With LAK on r2SCAN geometries, we obtain for an In atom (neighbours O at 2.07, 2.09, 2.11, 2.18 and 2.44 Å; nearest metal Ga at 3.12 Å; 2.35 Å from the defect) at an O vacancy (charge +1; the missing O was bonded to 2 In and 1 Ga; nearest metals Ga at 1.7 Å, In at 2.0 Å, In at 2.3 Å, Ga at 3.4 Å and Ga at 3.4 Å) in amorphous In-Ga-O with In:Ga = 1:2 (remark: a learned potential made the glass; this form is never the stable one in HSE06) a s-orbital spin population in the atom's PAW sphere of 0.002 electrons, a p-electron spin moment of the atom within its PAW sphere of 0.000 electrons and a d-orbital spin population in the atom's PAW sphere of 0.003 electrons.

With HSE, we obtain for the Al_{Si}–Naᵢ center in c-silicon (most favourable atomic arrangement for each defect charge) a ΔE_f (q = 0) at a hydrostatic volume change ΔV/V_0 = -1.5% of 174 meV, a ΔE_f (q = 0) at a hydrostatic volume change ΔV/V_0 = +1.5% of -170 meV, a ΔE_f at -2% biaxial strain in the (001) plane, lowest-energy defect orientation, q = 0 of 298 meV, a ΔE_f at +2% biaxial strain in the (001) plane, lowest-energy defect orientation, q = 0 of -280 meV, a change in defect formation energy at -1% strain under uniaxial stress along [110] for charge state 0, most favorable orientation of 64 meV and a change in defect formation energy at +1% strain under uniaxial stress along [110] for charge state 0, most favorable orientation of -71 meV.

With ωB97M-V without VV10//ωB97X-D3(BJ), we obtain for gaseous Zr(NH2) (name: amidozirconium) (remark: not checked against measurements; a ground state's spin is unsure) an isotropic static electronic polarizability of 18.6 Å3.

Calculations on H atom transfer from adsorbed AlH(CH₃)I to the Al-terminated Al₃Ta(110) surface, leaving Al(CH₃)I* with RPBE//rev-vdW-DF2 (remark: the top lies below the separated reactants or products) yield an activation energy (E_a) relative to the adsorbed reactant state of 0.44 eV and an apparent activation energy relative to the gas-phase reactant of -0.96 eV.

With rev-vdW-DF2 on r2SCAN+rVV10 geometries, we obtain for a single Ir adatom on suspended graphene containing a H-passivated divacancy, one H on each of its 4 edge atoms (remark: not checked against measurements; a trap on the path costs more to leave; leaving the opening costs more) an out-of-plane migration barrier through the layer from the landing site of 1.11 eV.

With r2SCAN on r2SCAN+rVV10 geometries, we obtain for a surface Ru atom (bonded to 6 Al and 4 Ru, and to Cl of the adsorbate; 0.1 Å above the adsorbate-free surface's top heavy atom; one of 5 alike) beside reacted TiCl4 (split into Cl3Ti (on Al and Ru) and Cl (on Al and Ru)) on bare (110) face of RuAl (adsorbate coverage of 1.00 per nm²) (remark: other products may be lower) a ground-state partial charge on Ru from Bader analysis of -1.44 e, a q_Bader(Ru) with the core hole (hole charge included) of -1.33 e and an initial-state Ru 3d5/2 CLS range over like atoms (max − min) of 0.14 eV.

Calculations on isolated V atom on a suspended pristine 1H-TaS₂ monolayer (adatom at its binding site) with rev-vdW-DF2 (remark: the same calculation in r2SCAN+rVV10 missed its lab check) yield a distance from the sheet's mid-plane of 2.06 Å.

With rev-vdW-DF2, we obtain for MoO₂(C₂H₅)F(a) → MoO₂(C₂H₄)F(a) + H(a) on the Mo(110) facet (remark: this method puts whole depositions too far uphill) a ΔE_rxn (species adsorbed separately) of -0.85 eV.

With GGA-PBEsol, we obtain for a SrTiO₃/LaAlO₃ superlattice (perovskite structure, (110) orientation) (3 and 1 cation planes in turn, stress-free, space group Pmma, pseudocubic axes a ≤ b, single domain at 0 K and fixed strain) (remark: the same calculation in r2SCAN+rVV10 missed its lab check; its symmetry isn't settled; omits the quantum motion that keeps real SrTiO3 non-polar) an orientationally averaged static dielectric constant of 132, an out-of-plane static relative permittivity of 108, a static dielectric constant along a of 93.5, an ε_b(0) of 93.5 and a static dielectric constant along c of 208.

With scalar-relativistic ωB97M-V, we obtain for an isolated Sn⁰–Os⁰ atom pair (lowest state found, referenced to the free atoms) (remark: not checked against measurements) an interaction potential at an internuclear distance of 0.9 Å of 464.7 eV and an interaction potential at an internuclear distance of 1 Å of 293.7 eV.

Calculations on the C_{Si}–O_{N} center in β-silicon nitride (charge 0, spin 1/2, on the N site with 3 Si at a mean 1.73 Å, about Cs symmetry, nucleus: Si with 4 N at 1.73 to 1.74 Å, 4.68 Å from the atom with the most spin, mean of 2 alike) with DD-PBE0 on HSE06 geometries (remark: the isotropic part lacks core polarization) yield an isotropic hyperfine constant a(²⁹Si) of -4.14 MHz and a b(²⁹Si) (A∥ = a + 2b) of 0.12 MHz.

Calculations on Y (single atom) / free-standing pristine 1L 1T-SnS₂ with HSE06+rVV10 on r2SCAN+rVV10 geometries (remark: not checked against measurements; a lower path may be missing) yield a through-sheet diffusion barrier from the deepest site of 3.97 eV.